Calculated properties

With r2SCAN, we obtain for tetragonal Mn<sub>2</sub>FeGa<sub>3</sub> in P4/mmm, tetragonal a cell volume per atom of 13.4 Å³ per atom.
Calculations on orthorhombic divanadium pentoxide (V<sub>2</sub>O<sub>5</sub>) in Pbam, orthorhombic (applied [010]–[001] shear of +3%) with r2SCAN yield an average nearest-neighbor distance of 1.692 Å, a minimum first-shell distance around O of 1.630 Å and a distance from O to its farthest first-shell neighbor of 1.811 Å.
Calculations on rhombohedral TlIBr<sub>6</sub> in R-3m, rhombohedral with r2SCAN yield a formation energy per atom of -0.30 eV atom⁻¹.
Calculations on orthorhombic InGaBi<sub>2</sub> in Amm2, orthorhombic with r2SCAN yield a DOS within ~0.4 eV of E<sub>F</sub> of 0.105 states/eV per atom.
With r2SCAN, we obtain for 2H delafossite copper aluminum dioxide (under biaxial strain of +1.5% in the (10-10) plane, other dimensions fixed) a CBM effective mass of 0.68 m0.
Calculations on cubic silver tetracyanoborate (AgBC<sub>4</sub>N<sub>4</sub>) in P-43m, cubic with r2SCAN yield a median optical excitation energy of 8.192 eV.
With AM05, we obtain for tetragonal BaIn<sub>6</sub>Pb<sub>2</sub> in P4/mmm, tetragonal a DOS within ~0.2 eV of E<sub>F</sub> of 0.587 states/eV per atom.
With DD-RSH-CAM, we obtain for triclinic C<sub>2</sub>H<sub>8</sub>ClNOGe in P-1, triclinic (at 3 GPa) a calculated smallest direct gap of 7.727 eV.